First-principles data

Formula, Case, Functional, Remark, Result
amorphous In-Ga-Zn-O (In:Ga:Zn = 4:1:1), "O atom (neighbours Ga at 1.86 Å (which has 4 O), Zn at 1.96 Å (4 O), In at 2.07 Å (5 O)), pristine structure from quench run 7", r2SCAN ΔSCF, not checked against measurements; a learned potential made the glass, core-level O 1s binding-energy shift (relative to its element's mean in the defect-free film) 0.36 eV
amorphous In-Zn oxide (In:Zn = 1:3), "O atom (neighbours Zn at 1.96 Å (which has 4 O), Zn at 2.02 Å (3 O), Zn at 2.09 Å (4 O), In at 2.23 Å (6 O); 2.58 Å from the defect) at interstitial H (charge -1; as H on metal; nearest metals Zn at 1.6 Å, Zn at 1.7 Å, Zn at 2.7 Å, In at 2.9 Å and Zn at 3.2 Å)", r2SCAN ΔSCF, "not checked against measurements; a learned potential made the glass; usually not the lowest form at this charge; includes a lasting rearrangement of the glass; without the cell's charged background, about 0.2 eV higher per unit of positive charge", core-level O 1s binding-energy shift (relative to its element's mean in the defect-free film) -0.33 eV
a-HfO2/a-InGaZnO4 stack, O atom (bonded to 1 H at 1.00 Å and 2 Ga at 1.89 to 1.95 Å; bonded to the added H; 3.3 Å into the amorphous InGaZnO4 from the interface) at interstitial H (charge +1; 4.0 Å into the amorphous InGaZnO4 from the interface) in a stack, PBEsol ΔSCF on HSE06 geometries, atoms' shifts narrowly missed their lab check; one small model of the interface, core-level O 1s binding-energy shift (relative to the same atom without the defect) 1.79 eV; initial-state part of the O 1s shift (relative to the same atom without the defect) 1.28 eV; final-state (screening) part of the O 1s shift (relative to the same atom without the defect) 0.51 eV
OH-terminated α-cristobalite SiO2(101) bearing 4.9 single Si–OH groups per square nanometer, "O atom (bonded to C and Ti; one of 4 alike) of intact adsorbed Ti(OEt)4, θ = 0.61 nm⁻²", HSE06 ΔSCF on r2SCAN+rVV10 geometries, not checked against measurements, core-level O 1s binding-energy shift (relative to O bonded to C and Ti in gaseous Ti(OEt)4) 0.05 eV
SiO2 on Si(001), "O atom (bonded to 2 Si at 1.62 Å with an angle of 131°; 3.7 Å from the defect's centre; 2.9 Å into the amorphous SiO2 from the interface) at a Si dangling bond (backed by three Si, a model of the Pb1 centre) with added F (charge 0; at the interface) in a stack", r2SCAN ΔSCF on HSE06 geometries, atoms' shifts narrowly missed their lab check; one small model of the interface, core-level O 1s binding-energy shift (relative to the mean line inside the amorphous SiO2 without the defect) -0.29 eV
Al2O3/As-terminated GaAs(001), O atom (bonded to 3 Al at 1.75 to 1.85 Å; 3.1 Å from the defect's centre; 1.9 Å into the amorphous Al2O3 from the interface) at an As dangling bond (backed by two Ga and one As) (charge -1; 0.7 Å into the GaAs from the interface) in a stack, r2SCAN ΔSCF on HSE06 geometries, atoms' shifts narrowly missed their lab check; one small model of the interface, core-level O 1s binding-energy shift (relative to the same atom without the defect) -0.76 eV
Al2O3 film on the GaN(0001) substrate, O atom (bonded to 3 Al at 1.74 to 1.83 Å; 3.4 Å from the defect's centre; 1.4 Å into the amorphous Al2O3 from the interface at the N face (000-1) of GaN) at an N dangling bond (backed by three Ga) with O in place of the N (charge 0; 1.2 Å into the GaN from the interface at the N face (000-1) of GaN) in a stack, PBEsol ΔSCF on HSE06 geometries, atoms' shifts narrowly missed their lab check; one small model of the interface; the glass has partly ordered, core-level O 1s binding-energy shift (relative to the mean line inside the amorphous Al2O3 without the defect) -0.09 eV; initial-state part of the O 1s shift (relative to the mean line inside the amorphous Al2O3 without the defect) 0.04 eV; final-state (screening) part of the O 1s shift (relative to the mean line inside the amorphous Al2O3 without the defect) -0.13 eV
interface model of monoclinic HfO2(001) on a-SiO2, O atom (bonded to 4 Hf at 2.09 to 2.26 Å; 2.1 Å from the defect's centre; 5.2 Å into the monoclinic HfO2 from the interface) at interstitial H (charge -1; 4.5 Å into the monoclinic HfO2 from the interface) in a stack, r2SCAN ΔSCF on HSE06 geometries, atoms' shifts narrowly missed their lab check; one small model of the interface, core-level O 1s binding-energy shift (relative to the same atom without the defect) -0.61 eV
clean hexagonal La2O3(0001), "surface O atom (bonded to 4 La; 1.3 Å below the adsorbate-free surface's top heavy atom; one of 2 alike) beside reacted Si2Cl6 (split into Cl4Si2 (on La and O) and 2 × Cl (on La)), θ = 0.83 nm⁻²", HSE06 ΔSCF on r2SCAN+rVV10 geometries, "its lab check passed, but had no case like this; the substrate's O line converged slowly; other products may be lower; a little less sure, as it converged slowly", core-level O 1s binding-energy shift (relative to the substrate's own line) -0.18 eV
monoclinic hafnium(IV) oxide, "Y atom occupying a Hf lattice site paired with an O monovacancy, charge -1, on the O site with 3 Hf at 2.04 to 2.14 Å, atom: O with 2 Hf at 1.99 to 2.09 Å and 1 Y at 2.16 Å, 2.2 Å from the defect", HSE06 ΔSCF on r2SCAN geometries, such values missed their lab check, core-level O 1s binding-energy shift (relative to the same site in the perfect crystal) -0.62 eV; core-level O 1s binding-energy shift (relative to the mean over O's sites in the perfect crystal) -0.88 eV
a-Al2O3/a-SiO2 stack, O atom (bonded to 3 Al at 1.72 to 1.91 Å; 2.6 Å from the defect's centre; 5.3 Å into the amorphous Al2O3 from the interface) at an O vacancy (charge +2; 5.2 Å into the amorphous Al2O3 from the interface) in a stack, PBEsol ΔSCF on HSE06 geometries, atoms' shifts narrowly missed their lab check; one small model of the interface; includes a wider rearrangement of the stack, core-level O 1s binding-energy shift (relative to the mean line inside the amorphous Al2O3 without the defect) 0.60 eV; initial-state part of the O 1s shift (relative to the mean line inside the amorphous Al2O3 without the defect) 0.55 eV; final-state (screening) part of the O 1s shift (relative to the mean line inside the amorphous Al2O3 without the defect) 0.05 eV
In-Zn-O in the amorphous phase (In:Zn at. ratio 2:1), "O atom (neighbours In at 2.11 Å (which has 5 O), In at 2.16 Å (5 O), In at 2.19 Å (6 O), In at 2.31 Å (6 O); 2.42 Å from the defect) at an O vacancy (charge 0; the missing O was bonded to 4 In; nearest metals In at 2.0 Å, In at 2.0 Å, In at 2.5 Å, In at 2.6 Å and In at 3.3 Å)", LAK ΔSCF on r2SCAN geometries, not checked against measurements; a learned potential made the glass; it may ionize in a larger cell; includes a lasting rearrangement of the glass, core-level O 1s binding-energy shift (relative to its element's mean in the defect-free film) 0.04 eV
amorphous In-Ga-Zn-O (In:Ga:Zn = 2:1:3), "O atom (neighbours Ga at 1.85 Å (which has 3 O), Zn at 2.01 Å (4 O), In at 2.33 Å (5 O), In at 2.46 Å (6 O); 2.61 Å from the defect) at an O vacancy holding one H (charge -1; as H on metal; the missing O was bonded to 1 Ga and 3 Zn; nearest metals Ga at 1.8 Å, Zn at 1.9 Å, Zn at 2.5 Å, Zn at 2.9 Å and Zn at 3.3 Å)", LAK ΔSCF on r2SCAN geometries, "not checked against measurements; a learned potential made the glass; it may ionize in a larger cell; metals trap two of the electrons, and in HSE06 such forms are almost never as stable as charge +1; without the cell's charged background, about 0.2 eV higher per unit of positive charge", core-level O 1s binding-energy shift (relative to its element's mean in the defect-free film) 0.26 eV
amorphous In-Ga-Zn-O (In:Ga:Zn = 2:3:1), "O atom (of a hydroxyl; neighbours Ga at 1.90 Å (which has 5 O), In at 2.09 Å (6 O); H at 0.983 Å; 0.98 Å from the defect) at interstitial H (charge +1; as a hydroxyl; nearest metals Ga at 2.5 Å, Ga at 2.6 Å, Ga at 2.6 Å, Zn at 2.7 Å and In at 2.8 Å)", LAK ΔSCF on r2SCAN geometries, "a learned potential made the glass; without the cell's charged background, about 0.2 eV higher per unit of positive charge", core-level O 1s binding-energy shift (relative to its element's mean in the defect-free film) 1.03 eV
amorphous Ga-Zn oxide (Ga:Zn = 1:2), "O atom (neighbours Ga at 1.86 Å (which has 5 O), Zn at 1.97 Å (4 O), Zn at 1.99 Å (4 O), Zn at 2.28 Å (3 O); 2.77 Å from the defect) at interstitial H (charge -1; as H on metal; nearest metals Zn at 1.6 Å, Ga at 2.9 Å, Zn at 3.0 Å, Zn at 3.2 Å and Ga at 3.4 Å)", LAK ΔSCF on r2SCAN geometries, "not checked against measurements; a learned potential made the glass; usually not the lowest form at this charge; without the cell's charged background, about 0.2 eV higher per unit of positive charge", core-level O 1s binding-energy shift (relative to its element's mean in the defect-free film) -0.23 eV
4H-SiC with SiO2 films on its polar faces, O atom (bonded to 3 Si at 1.80 to 1.90 Å; 2.6 Å from the defect's centre; 0.4 Å into the 4H-SiC from the interface at the C face (000-1) of 4H-SiC) at a Si vacancy (charge +1; spin moment 1 μB; 1.4 Å into the 4H-SiC from the interface at the C face (000-1) of 4H-SiC) in a stack, r2SCAN ΔSCF on HSE06 geometries, atoms' shifts narrowly missed their lab check; one small model of the interface; the mean of any spin-split line; atoms move off their sites; includes this model's interface dipole, core-level O 1s binding-energy shift (relative to the mean line inside the amorphous SiO2 without the defect) 1.52 eV